the hexagonal Zr (0001)/cubic AlAs (110) interface was studied in r2SCAN+rVV10 with HSE06 band edges (remark: this method failed a lab check: a barrier's change between two metals on one substrate), where its Φ_Bn equals 0.668 eV and its Φ_Bp equals 1.31 eV.

Li on InAlAs2(001) was studied in r2SCAN with HSE06 band edges (remark: this method failed a lab check: a barrier's change between two contacts on one III–V crystal; this method failed a lab check: a barrier's change between two nitrides or other such compounds on Si or Ge), where its Φ_Bn equals -0.140 eV and its Φ_Bp equals 1.50 eV.

Within r2SCAN+rVV10 with HSE06 band edges, Ru (0001) on top of HfO2 (001) (baddeleyite type) is found to have a Φ_Bn of 1.95 eV.

Within r2SCAN+rVV10 with HSE06 band edges, the hexagonal NbSe2 (0001)/rhombohedral MoS2 (0001) interface (remark: this method failed a lab check: a barrier's change between two metals on one substrate) is found to have a Φ_Bn of 1.15 eV and a Φ_Bp of 0.263 eV.

Within r2SCAN+rVV10 with HSE06 band edges, the orthorhombic IrGe (001)/trigonal Nd2O3 (01-11) interface (remark: this method failed a lab check: a barrier's change between two metals on one substrate; 4f levels left out) is found to have a Φ_Bn of 2.14 eV and a Φ_Bp of 3.14 eV.

the hexagonal Be (0001)/cubic GaAs (110) interface was studied in r2SCAN+rVV10 with HSE06 band edges (remark: this method failed a lab check: a barrier's change between two metals on one substrate), where its Φ_Bn equals 0.355 eV and its Φ_Bp equals 0.951 eV. Measurements on Be on GaAs find a Schottky barrier for electrons of 0.81 eV (single crystal, (110) face, n-type, clean surface, internal photoemission).

Within r2SCAN+rVV10 with HSE06 band edges, the cubic TiRe (110)/rhombohedral LiTaO3 (11-20) interface (remark: this method failed a lab check: a barrier's change between two metals on one substrate) is found to have a Φ_Bn of 0.993 eV and a Φ_Bp of 4.25 eV.

Within r2SCAN+rVV10 with HSE06 band edges, Fm-3m Al(100) on R-3m CuGaO2(01-12) (remark: this method failed a lab check: a barrier's change between two metals on one substrate) is found to have a Φ_Bn of 0.608 eV and a Φ_Bp of 1.83 eV.

Within r2SCAN+rVV10 with HSE06 band edges, Bi (0001) on top of rhombohedral trifluoride-structured AlF3 (11−20) is found to have a Φ_Bn of 1.71 eV.

the cubic Ca (111)/monoclinic Zn3Mo2O9 (001) interface was studied in r2SCAN+rVV10 with HSE06 band edges (remark: this method failed a lab check: a barrier's change between two metals on one substrate), where its Φ_Bn equals 0.595 eV and its Φ_Bp equals 3.81 eV.

Within r2SCAN+rVV10 with HSE06 band edges, the orthorhombic Ru4Si3 (001)/cubic GeTe (100) interface (remark: this method failed a lab check: a barrier's change between two metals on one substrate) is found to have a Φ_Bn of 0.437 eV and a Φ_Bp of -0.155 eV.

the cubic Ag (100)/monoclinic SrAl4O7 (100) interface was studied in r2SCAN+rVV10 with HSE06 band edges (remark: this method failed a lab check: a barrier's change between two metals on one substrate), where its Φ_Bn equals 1.99 eV and its Φ_Bp equals 3.60 eV.